DFT results

CaScBi [P4/nmm]
functional: DFT-r2SCAN
atomic volume: 29 Å3/atom